At the HSE06 hybrid DFT level, BAl$_{3}$P$_{2}$As$_{2}$ [Cmm2] shows a crystallographic density D$_{x}$ of 3.293 g/cm3, an average nearest-neighbor distance of 2.199 Å, a lattice constant a of 7.536 Å, a lattice parameter b of 7.592 Å, a c-axis lattice parameter of 5.351 Å and an average distance from the B site to its 4 nearest neighbors of 2.104 Å.

At the rVV10 level, Xe [P6$_{3}$/mmc] shows a V/N of 54.3 Å³ per atom.

According to rev-vdW-DF2, Hf$_{2}$Te$_{3}$SeCl$_{4}$ [Cm] has a ΔH$_{f}$ of -1.23 eV per atom.

At the r2SCAN meta-GGA level, W$_{2}$GaC [R3m] shows a crystallographic density D$_{x}$ of 14.26 g/cm3, an average nearest-neighbor distance of 2.279 Å, a lattice constant a of 2.990 Å and an average distance from the W site to its 3 nearest neighbors of 2.129 Å.

At the PET-OMAD-S (machine-learned potential) level, Au$_{2}$ZnGa$_{3}$ [Pn$\bar{3}$m] shows a V/N of 18.4 Å³ per atom.

At the DFT (PBEsol) level, NbAl$_{5}$ [R32] shows a minimum optical phonon frequency ω$_{min}$ at the Γ point (imaginary modes negative) of 153.9 cm⁻¹.

According to MS-B86bl, In$_{4}$N$_{2}$PAs [Cm] has an average DOS within approximately ±0.2 eV of the Fermi level of 0.143 states/eV per atom.

According to HISS, C$_{22}$H$_{8}$S$_{6}$ [P$\bar{1}$] has a calculated band gap of 1.43 eV.

At the DFT (PBEsol) level, Hf$_{4}$C$_{3}$S [Cmmm] shows a V/N of 13.3 Å³ per atom.

At the DFT (PBEsol) level, AgCdSbS$_{4}$ [C2] (ordered C2 structure) shows a ΔH$_{f}$ of -0.07 eV per atom.

At the SevenNet-l3i5 (machine-learned potential) level, InGa$_{3}$N$_{3}$Sb [Cm] (+1.2% biaxial strain parallel to (001)) shows a V/N of 19.3 Å³ per atom.

At the DD-r2SCANH level, CsTlF$_{2}$ [Amm2] shows a calculated min. direct gap of 5.942 eV.